Computed values

Formula & System & Method & Shortest nonbonded distance from adsorbate H to surface H [Å] \\
\hline
acetylacetone (enol) adsorbed on Si(111), with one CH3 on each top Si atom & coverage 0.87 per nm², intact & r²SCAN+rVV10 & 2.42 \\